Calculated properties

| formula | system | theory | remark | O 1s BE shift (initial state only) vs. mean O BE of the defect-free film [eV] | ΔEB(O 1s, initial state) with respect to the same site in the defect-free cell [eV] |
|---|---|---|---|---|---|
| a-InZnO (In:Zn = 1:2) | O atom (bonded to 1 In and 3 Zn; 2.81 Å from the defect) at interstitial H (charge +1; as a hydroxyl; nearest metals Zn at 2.3 Å, Zn at 2.4 Å, In at 2.5 Å, Zn at 2.5 Å and Zn at 2.6 Å) | r2SCAN | not checked against measurements; a learned potential made the glass; without the cell's charged background, about 0.2 eV higher per unit of positive charge; with the core hole its sign may differ | -0.30 | 0.09 |
| a-InZnO (In:Zn = 1:5) | O atom (bonded to 2 In and 2 Zn; 3.00 Å from the defect) at an O vacancy holding one H (charge -1; as H on metal; the missing O was bonded to 2 In and 1 Zn; nearest metals In at 1.7 Å, Zn at 1.8 Å, In at 2.6 Å, Zn at 2.8 Å and In at 3.0 Å) | r2SCAN | not checked against measurements; a learned potential made the glass; it may ionize in a larger cell; metals trap two of the electrons, and in HSE06 such forms are almost never as stable as charge +1; without the cell's charged background, about 0.2 eV higher per unit of positive charge; with the core hole its sign may differ | 0.22 | -0.35 |
| a-GaZnO (Ga:Zn = 5:1) | O atom (neighbours Ga at 1.86 Å (which has 4 O), Ga at 1.89 Å (3 O), Ga at 2.15 Å (5 O); 3.18 Å from the defect) at an O vacancy holding one H (charge -1; as H on metal; the missing O was bonded to 3 Ga and 1 Zn; nearest metals Ga at 1.6 Å, Ga at 1.7 Å, Ga at 2.3 Å, Zn at 2.6 Å and Ga at 3.4 Å) | r2SCAN | not checked against measurements; a learned potential made the glass; metals trap two of the electrons; without the cell's charged background, about 0.2 eV higher per unit of positive charge; with the core hole its sign may differ | -0.68 | -0.42 |
| amorphous oxide with a metal composition of In:Ga:Zn = 2:3:1 | O atom (bonded to 1 In, 2 Ga and 1 Zn; to 1 In and 2 Ga without the defect; 3.69 Å from the defect) at interstitial H (charge -1; as a hydroxyl; nearest metals Ga at 2.5 Å, In at 2.7 Å, In at 2.8 Å, In at 3.0 Å and Ga at 3.0 Å) | r2SCAN | not checked against measurements; a learned potential made the glass; it may ionize in a larger cell; metals trap two of the electrons, and in HSE06 such forms are almost never as stable as charge +1; without the cell's charged background, about 0.2 eV higher per unit of positive charge; with the core hole its sign may differ | 0.27 | -0.01 |
| amorphous Ga-Zn oxide (Ga:Zn = 1:1) | O atom (bonded to 3 Ga and 1 Zn; to 2 Ga and 1 Zn without the defect; 2.47 Å from the defect) at an O vacancy holding one H (charge -1; as H on metal; the missing O was bonded to 2 Ga and 1 Zn; nearest metals Zn at 1.7 Å, Ga at 1.9 Å, Zn at 2.5 Å, Zn at 3.0 Å and Ga at 3.1 Å) | r2SCAN | not checked against measurements; a learned potential made the glass; metals trap two of the electrons; includes a lasting rearrangement of the glass; without the cell's charged background, about 0.2 eV higher per unit of positive charge; with the core hole its sign may differ | 0.36 | 0.46 |
| amorphous oxide with a metal composition of In:Ga:Zn = 10:1:1 | O atom (bonded to 3 In and 1 Zn; 3.33 Å from the defect) at interstitial H (charge -1; as H on metal; nearest metals In at 1.7 Å, Zn at 2.2 Å, Ga at 3.0 Å, In at 3.1 Å and In at 3.5 Å) | r2SCAN | not checked against measurements; a learned potential made the glass; usually not the lowest form at this charge; includes a lasting rearrangement of the glass; without the cell's charged background, about 0.2 eV higher per unit of positive charge; with the core hole its sign may differ | 0.41 | -0.02 |
| amorphous In2O3 | O atom (bonded to 4 In; 3.47 Å from the defect) at interstitial H (charge -1; as a hydroxyl; nearest metals In at 2.6 Å, In at 2.7 Å, In at 2.7 Å, In at 2.7 Å and In at 2.9 Å) | r2SCAN | not checked against measurements; a learned potential made the glass; it may ionize in a larger cell; metals trap two of the electrons, and in HSE06 such forms are almost never as stable as charge +1; without the cell's charged background, about 0.2 eV higher per unit of positive charge; with the core hole its sign may differ | 0.01 | -0.03 |
| a-InZnO (In:Zn = 2:1) | O atom (bonded to 4 In; 2.77 Å from the defect) at an O vacancy holding one H (charge +1; as H on metal; the missing O was bonded to 3 In and 1 Zn; nearest metals In at 2.1 Å, In at 2.2 Å, In at 2.5 Å, Zn at 2.7 Å and In at 3.6 Å) | r2SCAN | not checked against measurements; a learned potential made the glass; includes a lasting rearrangement of the glass; without the cell's charged background, about 0.2 eV higher per unit of positive charge; with the core hole its sign may differ | 0.17 | 0.23 |
| a-GaZnO (Ga:Zn = 1:2) | O atom (bonded to 2 Ga and 1 Zn; 2.82 Å from the defect) at an O vacancy (charge 0; the missing O was bonded to 1 Ga and 3 Zn; nearest metals Ga at 1.4 Å, Zn at 1.6 Å, Zn at 2.2 Å, Zn at 2.3 Å and Zn at 3.2 Å) | r2SCAN | not checked against measurements; a learned potential made the glass; with the core hole its sign may differ | 0.02 | -0.16 |
| amorphous oxide with a metal composition of In:Ga:Zn = 3:2:1 | O atom (bonded to 2 In and 1 Ga; 3.01 Å from the defect) at an O vacancy (charge 0; the missing O was bonded to 3 In and 1 Ga; nearest metals Ga at 1.6 Å, In at 2.0 Å, In at 2.6 Å, In at 2.6 Å and In at 3.6 Å) | r2SCAN | not checked against measurements; a learned potential made the glass; with the core hole its sign may differ | 0.23 | 0.03 |
| amorphous oxide with a metal composition of In:Ga:Zn = 1:3:6 | O atom (bonded to 2 Ga and 1 Zn; 2.87 Å from the defect) at an O vacancy holding one H (charge +1; as H on metal; the missing O was bonded to 2 Ga and 2 Zn; nearest metals Zn at 1.8 Å, Ga at 1.9 Å, Ga at 2.4 Å, Zn at 2.4 Å and Ga at 3.5 Å) | r2SCAN | not checked against measurements; a learned potential made the glass; without the cell's charged background, about 0.2 eV higher per unit of positive charge; with the core hole its sign may differ | 0.59 | 0.09 |
| amorphous oxide with a metal composition of In:Ga:Zn = 5:1:3 | O atom (bonded to 2 In and 2 Zn; 2.99 Å from the defect) at an O vacancy (charge +2; the missing O was bonded to 3 In and 1 Zn; nearest metals Zn at 2.2 Å, In at 2.4 Å, In at 2.5 Å, In at 2.6 Å and In at 3.0 Å) | r2SCAN | not checked against measurements; a learned potential made the glass; without the cell's charged background, about 0.2 eV higher per unit of positive charge; with the core hole its sign may differ | 0.33 | 0.11 |
| a-InGaO (In:Ga = 2:1) | O atom (bonded to 2 In and 1 Ga; 2.75 Å from the defect) at interstitial H (charge -1; as a hydroxyl; nearest metals In at 2.6 Å, In at 2.6 Å, Ga at 2.8 Å, Ga at 2.9 Å and In at 2.9 Å) | r2SCAN | not checked against measurements; a learned potential made the glass; it may ionize in a larger cell; metals trap two of the electrons, and in HSE06 such forms are almost never as stable as charge +1; includes a lasting rearrangement of the glass; without the cell's charged background, about 0.2 eV higher per unit of positive charge; with the core hole its sign may differ | -0.14 | 0.04 |
| a-InGaZnO4 cooled at a rate of 270 × 10¹² K/s | O atom (bonded to 4 Zn; 2.61 Å from the defect) at an O vacancy with one H 4.0 Å away (charge -1; as H on metal; the missing O was bonded to 2 In and 1 Ga; the metals nearest to the vacant site are Zn at 1.7 Å, In at 2.0 Å, In at 2.5 Å, Zn at 3.0 Å and Ga at 3.5 Å) | r2SCAN | not checked against measurements; a learned potential made the glass; it may ionize in a larger cell; metals trap two of the electrons, and in HSE06 such forms are almost never as stable as charge +1; without the cell's charged background, about 0.2 eV higher per unit of positive charge; with the core hole its sign may differ | 0.25 | 0.40 |
| amorphous oxide with a metal composition of In:Ga:Zn = 2:1:3 | O atom (bonded to 4 Zn; 3.37 Å from the defect) at an O vacancy holding two H (charge 0; as two H on metals; the missing O was bonded to 3 In and 1 Zn; nearest metals In at 2.0 Å, In at 2.1 Å, Zn at 2.5 Å, In at 2.6 Å and Zn at 3.2 Å) | r2SCAN | not checked against measurements; a learned potential made the glass; with the core hole its sign may differ | -0.13 | -0.08 |
| a-GaZnO (Ga:Zn = 2:1) | O atom (bonded to 2 Ga and 1 Zn; 2.65 Å from the defect) at an O vacancy with one H 2.0 Å away (charge -1; as H on metal; the missing O was bonded to 2 Ga and 2 Zn; the metals nearest to the vacant site are Ga at 1.5 Å, Zn at 1.6 Å, Ga at 2.0 Å, Zn at 2.7 Å and Zn at 2.8 Å) | r2SCAN | not checked against measurements; a learned potential made the glass; metals trap two of the electrons; without the cell's charged background, about 0.2 eV higher per unit of positive charge; with the core hole its sign may differ | 0.10 | -0.20 |
| a-GaZnO (Ga:Zn = 1:5) | O atom (of a hydroxyl; neighbours Zn at 1.98 Å (which has 4 O), Zn at 2.07 Å (5 O), Zn at 2.40 Å (5 O); H at 0.977 Å; 0.98 Å from the defect) at interstitial H (charge +1; as a hydroxyl; nearest metals Zn at 2.4 Å, Zn at 2.5 Å, Zn at 2.6 Å, Zn at 2.8 Å and Zn at 2.8 Å) | r2SCAN | not checked against measurements; a learned potential made the glass; without the cell's charged background, about 0.2 eV higher per unit of positive charge; with the core hole its sign may differ | 0.19 | 0.79 |
| a-InZnO (In:Zn = 5:1) | O atom (bonded to 2 In and 1 Zn; to 3 In and 1 Zn without the defect; 2.44 Å from the defect) at interstitial H (charge -1; as H on metal; nearest metals In at 1.9 Å, In at 2.0 Å, Zn at 2.7 Å, In at 2.9 Å and In at 3.5 Å) | r2SCAN | not checked against measurements; a learned potential made the glass; usually not the lowest form at this charge; includes a lasting rearrangement of the glass; without the cell's charged background, about 0.2 eV higher per unit of positive charge; with the core hole its sign may differ | -0.66 | -0.33 |
| amorphous In-Ga-Zn oxide (In:Ga:Zn = 1:1:4) | O atom (bonded to 2 In and 2 Zn; 2.52 Å from the defect) at interstitial H (charge -1; as H on metal; nearest metals Zn at 1.9 Å, In at 1.9 Å, Zn at 2.2 Å, Zn at 2.5 Å and Zn at 3.2 Å) | r2SCAN | not checked against measurements; a learned potential made the glass; usually not the lowest form at this charge; includes a lasting rearrangement of the glass; without the cell's charged background, about 0.2 eV higher per unit of positive charge; with the core hole its sign may differ | 0.14 | -0.30 |
| amorphous In-Ga oxide (In:Ga = 1:5) | O atom (bonded to 3 Ga; 3.86 Å from the defect) at an O vacancy holding one H (charge +1; as H on metal; the missing O was bonded to 3 Ga; nearest metals Ga at 2.0 Å, Ga at 2.1 Å, Ga at 2.2 Å, In at 3.5 Å and In at 3.7 Å) | r2SCAN | not checked against measurements; a learned potential made the glass; without the cell's charged background, about 0.2 eV higher per unit of positive charge; with the core hole its sign may differ | 0.81 | 0.04 |
| a-InZnO (In:Zn = 1:3) | O atom (bonded to 3 In; 2.67 Å from the defect) at an O vacancy with one H 2.4 Å away (charge -1; as H on metal; the missing O was bonded to 1 In and 3 Zn; the metals nearest to the vacant site are In at 1.7 Å, Zn at 1.8 Å, Zn at 2.0 Å, Zn at 2.3 Å and In at 3.3 Å) | r2SCAN | not checked against measurements; a learned potential made the glass; it may ionize in a larger cell; metals trap two of the electrons, and in HSE06 such forms are almost never as stable as charge +1; without the cell's charged background, about 0.2 eV higher per unit of positive charge; with the core hole its sign may differ | -1.02 | -0.22 |
| amorphous oxide with a metal composition of In:Ga:Zn = 1:2:1 | O atom (bonded to 3 Ga; to 3 Ga and 1 Zn without the defect; 3.85 Å from the defect) at an O vacancy with one H 3.3 Å away (charge -1; as H on metal; the missing O was bonded to 2 Ga and 1 Zn; the metals nearest to the vacant site are In at 1.5 Å, Ga at 1.8 Å, Zn at 2.1 Å, In at 3.2 Å and Ga at 3.3 Å) | r2SCAN | not checked against measurements; a learned potential made the glass; metals trap two of the electrons, and in HSE06 such forms are almost never as stable as charge +1; without the cell's charged background, about 0.2 eV higher per unit of positive charge; with the core hole its sign may differ | -0.19 | -0.14 |
| amorphous-phase Ga2O3 | O atom (bonded to 3 Ga; 3.35 Å from the defect) at interstitial H (charge +1; as a hydroxyl; nearest metals Ga at 2.4 Å, Ga at 2.5 Å, Ga at 2.5 Å, Ga at 2.6 Å and Ga at 3.0 Å) | r2SCAN | not checked against measurements; a learned potential made the glass; without the cell's charged background, about 0.2 eV higher per unit of positive charge; with the core hole its sign may differ | 0.13 | 0.06 |
| amorphous oxide with a metal composition of In:Ga:Zn = 2:1:1 | O atom (bonded to 1 In, 1 Ga and 1 Zn; 2.47 Å from the defect) at an O vacancy with one H 2.9 Å away (charge -1; as H on metal; the missing O was bonded to 2 In, 1 Ga and 1 Zn; the metals nearest to the vacant site are Ga at 1.6 Å, In at 1.9 Å, Zn at 2.3 Å, In at 2.3 Å and Zn at 3.0 Å) | r2SCAN | not checked against measurements; a learned potential made the glass; it may ionize in a larger cell; metals trap two of the electrons, and in HSE06 such forms are almost never as stable as charge +1; without the cell's charged background, about 0.2 eV higher per unit of positive charge; with the core hole its sign may differ | -0.04 | -0.17 |